Calculated properties

[r2SCAN+rVV10] anti-bixbyite cadmium nitride, without spin polarization: ΔEf = 0.39 eV atom⁻¹; vs measured: Cd3N2 (Sc2O3 type, Ia-3): formation enthalpy = 38.6 kcal/mol, or 0.335 eV/atom (298 K)
[r2SCAN meta-GGA] U2RhSi3 (P6/mmm): ΔEf = -0.69 eV atom⁻¹
[r2SCAN meta-GGA] rhombohedral Sc2SnP (R-3m, No. 166): ΔEf = -1.16 eV atom⁻¹
[r2SCAN+rVV10] monoclinic AlAs3O6 (Cc, No. 9): ΔEf = -1.69 eV atom⁻¹
[r2SCAN meta-GGA] orthorhombic PtGe4 (Ccce, No. 68): ΔEf = -0.04 eV atom⁻¹
[vdW-DF3-opt2] 1T-SiTe2 (P-3m1): ΔEf = 0.06 eV atom⁻¹
[r2SCAN meta-GGA] tetragonal Ca2TiO4 (I4/mmm, No. 139): ΔEf = -3.34 eV atom⁻¹
[r2SCANh] La7ScInAl7O24 (P1): ΔEf = -3.48 eV atom⁻¹
[r2SCAN+rVV10] TiNiSi-type LaPtSn (Pnma): ΔEf = -1.15 eV atom⁻¹
[HSE06 hybrid DFT] orthorhombic In3SbO7 (Pnma, No. 62), without spin polarization: ΔEf = -1.53 eV atom⁻¹
[r2SCAN meta-GGA] rhombohedral Rh3Pb2S2 (R-3m, No. 166): ΔEf = -0.47 eV atom⁻¹
[r2SCAN meta-GGA] Ta2Ru3Sn2 (R3m): ΔEf = -0.39 eV atom⁻¹